monoclinic ZrO2(-111) hydroxylated to 4.5 bridged OH groups/nm², S atom (bonded to H and C, and to Zr of the surface) of intact adsorbed PhSH, coverage 0.75 per nm²
functional: r²SCAN+rVV10
remark: at best metastable, as a reacted form is lower
S–H bond length: 1.35 Å
S–C bond length: 1.77 Å
interatomic distance of the S-Zr bond (adsorbate to substrate): 2.91 Å
height above the topmost non-hydrogen atom of the adsorbate-free surface: 1.3 Å